Calculated properties

Zn3Cu2Mn3 [Immm, No. 71] was studied in DFT-r2SCAN, where its atomic volume equals 13.6 Å^3/atom.

In8Cu2AuCo [I4/mmm, No. 139] was studied in DFT-r2SCAN, where its atomic volume equals 21.1 Å^3/atom.

HfCd4SiO8 [P2/m, No. 10] was studied in DFT-PBEsol, where its atomic volume equals 12.0 Å^3/atom.

CoLa [P6_3/mmc, No. 194] (-0.5% isotropic strain within the (0001) plane) was studied in DFT (LDA), where its atomic volume equals 20.6 Å^3/atom.

Within PET-OMAD-S (machine-learned potential), MoWY2Si2C [Cm, No. 8] (under uniaxial strain of +1% in the [001] direction) is found to have an atomic volume of 17.2 Å^3/atom.

Within MEAM (force field), L10 NiCo (initially P4/mmm) is found to have an atomic volume of 11.0 Å^3/atom.

Within PET-OMAD-S (machine-learned potential), K4AuI2Cl [P-1] is found to have an atomic volume of 38.4 Å^3/atom.

fcc argon (at a pressure of 6 GPa) was studied in r2SCAN+rVV10, where its atomic volume equals 23.7 Å^3/atom.

Within DFT-r2SCAN, Ba4TaNbO9 [P3c1] is found to have an atomic volume of 17.3 Å^3/atom.

ordered TaPtGe0.5Si0.5 [Pmc2_1, No. 26] was studied in r2SCAN+rVV10, where its atomic volume equals 15.4 Å^3/atom.

Within SevenNet-l3i5+D3(BJ) (machine-learned potential), SnKCs2OF5 [I4mm, No. 107] is found to have an atomic volume of 20.0 Å^3/atom.

anti-CdI2-type Ti2O [P-3m1] (+1% uniaxial strain along [0001]) was studied in DFT-r2SCAN, where its atomic volume equals 12.2 Å^3/atom.

Within SG4, CdGaZr4C2 [P-6m2, No. 187] is found to have an atomic volume of 17.2 Å^3/atom.

iridium monoboride [Cmcm, No. 63] was studied in DFT-r2SCAN, where its atomic volume equals 11.5 Å^3/atom.

AgCl3 [R-3m] was studied in PBEsol0, where its atomic volume equals 25.8 Å^3/atom.

Within DFT-PBEsol, Al11Cr4 [P-1, No. 2] (under uniaxial strain of +2.4% in the [100] direction) is found to have an atomic volume of 14.6 Å^3/atom.